formula; symmetry; system; functional; substitution energy [eV]
V2NiSi2; C2/m; Fe substituting for Ni, 1 in 6; r²SCAN; 1.13